4H-SiC (No. 186), substitutional Ca on the Si site, 4H polytype, quasi-cubic (k) Si site, charge +1, 3 unpaired electrons, no free-carrier scattering, 1e20 defects/cm³ by HSE06 (partly with r2SCAN force constants) + T-matrix and Boltzmann transport (remark: the same calculation in r2SCAN missed its lab check on dopants that give free carriers; the defect's scattering is probably a little low; leaves out scattering by the defect's spin or reorientation; from a small supercell, whose images affect the defect strongly) => ⟨τph-def⁻¹⟩ at 2 THz (IFC perturbation only) 1.4 ns⁻¹, ⟨τph-def⁻¹⟩ at 3 THz (IFC perturbation only) 12 ns⁻¹, ⟨τph-def⁻¹⟩ at 4 THz (IFC perturbation only) 180 ns⁻¹, ⟨τph-def⁻¹⟩ at 6 THz (IFC perturbation only) 150 ns⁻¹, ⟨τph-def⁻¹⟩ at 8 THz (IFC perturbation only) 100 ns⁻¹, ⟨τph-def⁻¹⟩ at 12 THz (IFC perturbation only) 97 ns⁻¹
alpha-Ga2O3 (No. 167), substitutional As on the Ga site, neutral, 1e20 defects/cm³ by r2SCAN + T-matrix and Boltzmann transport (remark: this method missed its lab check) => ⟨τph-def⁻¹⟩ at 1.5 THz (IFC perturbation only) 2.0 ns⁻¹, ⟨τph-def⁻¹⟩ at 2 THz (IFC perturbation only) 9.5 ns⁻¹, ⟨τph-def⁻¹⟩ at 3 THz (IFC perturbation only) 130 ns⁻¹, ⟨τph-def⁻¹⟩ at 4 THz (IFC perturbation only) 80 ns⁻¹, ⟨τph-def⁻¹⟩ at 6 THz (IFC perturbation only) 38 ns⁻¹, ⟨τph-def⁻¹⟩ at 8 THz (IFC perturbation only) 57 ns⁻¹
diamond (C), As interstitial, charge +2, 1 unpaired electron, no free-carrier scattering, 1e20 defects/cm³ by PBEsol (partly with r2SCAN force constants) + T-matrix and Boltzmann transport (remark: the same calculation in r2SCAN missed its lab check on dopants that give free carriers; leaves out scattering by the defect's spin or reorientation; from a small supercell, whose images affect the defect strongly) => ⟨τph-def⁻¹⟩ at 4 THz (IFC perturbation only) 1.2 ns⁻¹, ⟨τph-def⁻¹⟩ at 6 THz (IFC perturbation only) 7.9 ns⁻¹, ⟨τph-def⁻¹⟩ at 8 THz (IFC perturbation only) 43 ns⁻¹, ⟨τph-def⁻¹⟩ at 12 THz (IFC perturbation only) 240 ns⁻¹, ⟨τph-def⁻¹⟩ at 16 THz (IFC perturbation only) 190 ns⁻¹, ⟨τph-def⁻¹⟩ at 24 THz (IFC perturbation only) 140 ns⁻¹